Computed values

GaCrO3 (space group R3c)
functional: HSE06 hybrid DFT
mean atomic volume: 10 Å3/atom

Ce2Y (space group P6/mmm)
functional: r2SCAN meta-GGA
mean atomic volume: 32 Å3/atom

Sr11Pb4Ti10O35 (space group P1)
functional: r2SCAN meta-GGA
mean atomic volume: 13 Å3/atom

BiZnInOF6 (space group P21/c)
functional: r2SCAN+rVV10
mean atomic volume: 13 Å3/atom

Rh3Bi2Te (space group Cmcm)
functional: r2SCAN meta-GGA
mean atomic volume: 21 Å3/atom

LiSr2OsO6 (space group I4/m)
functional: r2SCAN meta-GGA
mean atomic volume: 12 Å3/atom

InTaF6 (space group P2/c)
functional: r2SCAN meta-GGA
mean atomic volume: 17 Å3/atom

CuZn2Al (space group R3m), no spin
functional: r2SCAN meta-GGA
mean atomic volume: 15 Å3/atom

Sr10Mg21Ge15 (space group I4/m)
functional: DFT-LDA
mean atomic volume: 23 Å3/atom

SrCa3Ti4O12 (space group Pm)
functional: r2SCAN meta-GGA
mean atomic volume: 11 Å3/atom

Ta8Sn3N4 (space group P-3)
functional: r2SCAN meta-GGA
mean atomic volume: 16 Å3/atom

BaSrCuScO3Te (space group P4/nmm)
functional: r2SCAN+rVV10
mean atomic volume: 18 Å3/atom

CsNaSnSi5As6 (space group P21/m)
functional: r2SCAN meta-GGA
mean atomic volume: 29 Å3/atom

CrTi2NbN4 (space group Cmmm)
functional: r2SCAN meta-GGA
mean atomic volume: 10 Å3/atom

Co3Ga3Ge (space group R-3m)
functional: r2SCAN meta-GGA
mean atomic volume: 13 Å3/atom

NaTi9Ta4NS25 (space group P1)
functional: r2SCAN meta-GGA
mean atomic volume: 22 Å3/atom